DFT results

In2NAs [R3m]
functional: MS2
remark: doubtful
avg. Fermi velocity vF: 3.685 10⁵ m/s

Ga4Y3GdO12 [#6]
functional: PBEsol
remark: doubtful
mh* (harmonic average over directions): 2.968 mₑ

VMoSeTe3 [#156]
functional: HSE06
calculated energy band gap: 0.00 eV

Ir8Ta [#139]
functional: PBEsol
average volume per atom: 14.4 Å3/atom

fluorite-type lead dioxide, pressure: 1.5 GPa
functional: r2SCAN
DOS within ~0.2 eV of EF: 0.246 states/eV per atom
avg. Fermi velocity vF: 2.137 10⁵ m/s

La2S2HF [#187]
functional: HSE06
CBM effective mass: 0.40 mₑ

AuPd4Ba2Sb3 [#115]
functional: PBEsol
average volume per atom: 23.1 Å3/atom

Zn2PbSeTe2 [#156], pressure: 2 GPa
functional: PET-OMAD-S (machine-learned potential)
average volume per atom: 29.2 Å3/atom

Tl2Te5 [#15]
functional: rev-vdW-DF2
DOS within ~0.4 eV of EF: 0.413 states/eV per atom

ordered NaBr0.5I0.5 [#123]
functional: evGW0@r²SCAN
calculated energy band gap: 6.71 eV

CoRuBi2O6 [#12]
functional: HSE06
calculated energy band gap: 0.00 eV

rhombohedral double perovskite TaBiBa2O6
functional: r2SCAN
cell length a: 6.099 angstrom
c: 14.72 angstrom
ρ: 7.989 g/cm^3
⟨dNN⟩: 2.179 angstrom

PtMn3 [#223], ++− spin pattern
functional: TM
DOS within ~0.2 eV of EF: 1.125 states/eV per atom
spin polarization near the Fermi level: 19.94 %
highest spin moment of any atom: 2.639 μB
expt.: PtMn3 (cubic, Pm-3m): ordered moment = 3 μB (for Mn, 77 K)

Sb2STe2 [#8], pressure: 1.5 GPa
functional: r2SCAN
calculated min. direct gap: 0.500 eV

Al6Zn6ScY2 [#69], -1.2% axial strain in the [001] direction
functional: r2SCAN
DOS within ~0.4 eV of EF: 0.256 states/eV per atom
ΔE vs. the undeformed cell: 1.261 meV per atom
uniaxial stress σ (positive in tension): -1.940 GPa

InNi2Np2 [#127], +1.2% axial strain in the [110] direction
functional: r2SCAN
remark: not the ground state
DOS within ~0.2 eV of EF: 0.945 states/eV per atom
spin polarization near the Fermi level: 41.27 %
highest spin moment of any atom: 3.707 μB

C26H8F4N4S2 [#14], pressure: 1 GPa
functional: rVV10
remark: doubtful: the cell isn't fully relaxed
calculated min. direct gap: 0.264 eV

W2Hf2N3 [#44]
functional: LAK
DOS within ~0.2 eV of EF: 0.483 states/eV per atom

Cu5CoPt4 [#12]
functional: LDA+SOC
magnetic moment: 0.25 μB/atom

ordered ScAs0.5Sb0.5 [#123]
functional: AM05
DOS within ~0.2 eV of EF: 0.149 states/eV per atom
ΔE relative to P63/mmc: 58.18 meV per atom

LaClAt2 [R3m], +3% biaxial strain in the (0001) plane, other dimensions held
functional: N12-SX
calculated min. direct gap: 2.956 eV
mh* (harmonic average over directions): 0.573 mₑ

SnIBr2 [#12], -2% (001) biaxial strain
functional: MACE-MPA-0+D3(BJ) (machine-learned potential)
average volume per atom: 41.4 Å3/atom

NiCu3Nb2 [#194]
functional: MACE-MPA-0 (machine-learned potential)
E_form: 0.00 eV/atom

Au3CuNi8 [#187]
functional: PBEsol
DOS within ~0.4 eV of EF: 1.722 states/eV per atom
spin polarization near the Fermi level: -42.64 %
highest spin moment of any atom: 0.443 μB

Pt3SSe2Te3 [P3m1]
functional: BEEF-vdW
E_form: -0.31 eV/atom

Ag2CoSc3 [#65], ε_biax = +2.4% in the (001) plane, all other strains zero
functional: r2SCAN
DOS within ~0.4 eV of EF: 0.750 states/eV per atom
mean biaxial stress (tension positive): 4.695 GPa

BaLaFe2O6 [P4/mmm]
functional: PBEsol
E_form: -2.27 eV/atom

Ni2NdMgP2 [#164]
functional: SevenNet-l3i5 (machine-learned potential)
average volume per atom: 15.7 Å3/atom

ZnN6 [#5], ε_biax = +2.4% in the (010) plane, all other strains zero
functional: HSE06
calculated energy band gap: 5.16 eV

SnPbMgTe3 [#156]
functional: r2SCAN
ρ: 6.486 g/cm^3
⟨dNN⟩: 3.105 angstrom
cell length a: 4.448 angstrom
c: 10.95 angstrom
average nearest-neighbor distance at the 6-coordinate Te site: 3.154 angstrom

CuS [P63/mmc]
functional: TM
E_form: -0.09 eV/atom
expt.: CuS (hexagonal, P63/mmc): formation enthalpy = -53 kJ/mol

TaMnPd6 [P4/mmm]
functional: r2SCAN
average volume per atom: 15.0 Å3/atom